Simulation summary

1. low-density a-InGaZnO$_4$ model with ρ = 5.53 g·cm⁻³, In atom (bonded to 4 O; to 5 O without the defect; 2.80 Å from the defect) at an O vacancy (charge +2; the missing O was bonded to 3 In and 1 Zn; nearest metals In at 2.2 Å, In at 2.4 Å, In at 2.8 Å, In at 3.3 Å and Zn at 3.5 Å): r²SCAN (remark: not checked against measurements; a learned potential made the glass; includes a lasting rearrangement of the glass; without the cell's charged background, about 0.2 eV higher per unit of positive charge; with the core hole its sign may differ) In 1s binding energy shift in the initial-state approximation, relative to the In mean in the pristine film 0.04 eV, initial-state In 1s core-level binding energy shift relative to the same atom in the defect-free structure -0.04 eV
2. amorphous In-Zn oxide (In:Zn = 1:1), In atom (bonded to 6 O; to 5 O without the defect; 3.35 Å from the defect) at an O vacancy (charge +2; the missing O was bonded to 4 In; nearest metals In at 2.3 Å, In at 2.3 Å, In at 2.3 Å, In at 2.5 Å and In at 3.3 Å): r²SCAN (remark: not checked against measurements; a learned potential made the glass; the structure isn't a minimum in HSE06; includes a lasting rearrangement of the glass; without the cell's charged background, about 0.2 eV higher per unit of positive charge; with the core hole its sign may differ) In 1s binding energy shift in the initial-state approximation, relative to the In mean in the pristine film -0.16 eV, initial-state In 1s core-level binding energy shift relative to the same atom in the defect-free structure -0.40 eV
3. glassy In$_2$O$_3$, In atom (bonded to 5 O; 3.99 Å from the defect) at an O vacancy holding one H (charge +1; as H on metal; the missing O was bonded to 3 In; nearest metals In at 1.9 Å, In at 2.0 Å, In at 2.9 Å, In at 3.6 Å and In at 3.7 Å): r²SCAN (remark: not checked against measurements; a learned potential made the glass; without the cell's charged background, about 0.2 eV higher per unit of positive charge; with the core hole its sign may differ) In 1s binding energy shift in the initial-state approximation, relative to the In mean in the pristine film 0.51 eV, initial-state In 1s core-level binding energy shift relative to the same atom in the defect-free structure -0.05 eV
4. amorphous In-Ga-Zn oxide (In:Ga:Zn = 2:1:1), In atom (bonded to 5 O; 2.23 Å from the defect) at an O vacancy (charge +2; the missing O was bonded to 3 In and 1 Zn; nearest metals Zn at 2.1 Å, In at 2.2 Å, In at 2.8 Å, In at 2.9 Å and Ga at 3.1 Å): r²SCAN (remark: not checked against measurements; a learned potential made the glass; includes a lasting rearrangement of the glass; without the cell's charged background, about 0.2 eV higher per unit of positive charge; with the core hole its sign may differ) In 1s binding energy shift in the initial-state approximation, relative to the In mean in the pristine film 0.04 eV, initial-state In 1s core-level binding energy shift relative to the same atom in the defect-free structure 0.14 eV
5. amorphous In-Ga-Zn oxide (In:Ga:Zn = 5:1:3), In atom (bonded to 5 O; 2.96 Å from the defect) at an O vacancy (charge 0; the missing O was bonded to 1 Ga and 2 Zn; nearest metals Ga at 1.6 Å, Zn at 1.7 Å, Zn at 1.8 Å, In at 3.0 Å and Ga at 3.4 Å): r²SCAN (remark: not checked against measurements; a learned potential made the glass; with the core hole its sign may differ) In 1s binding energy shift in the initial-state approximation, relative to the In mean in the pristine film 0.40 eV, initial-state In 1s core-level binding energy shift relative to the same atom in the defect-free structure -0.14 eV
6. amorphous In-Ga-Zn oxide (In:Ga:Zn = 4:2:3), In atom (bonded to 6 O; 3.83 Å from the defect) at interstitial H (charge -1; as a hydroxyl; nearest metals Zn at 2.7 Å, Ga at 2.7 Å, Zn at 2.7 Å, In at 2.8 Å and In at 3.0 Å): r²SCAN (remark: not checked against measurements; a learned potential made the glass; metals trap two of the electrons, and in HSE06 such forms are almost never as stable as charge +1; includes a lasting rearrangement of the glass; without the cell's charged background, about 0.2 eV higher per unit of positive charge; with the core hole its sign may differ) In 1s binding energy shift in the initial-state approximation, relative to the In mean in the pristine film -0.29 eV, initial-state In 1s core-level binding energy shift relative to the same atom in the defect-free structure -0.06 eV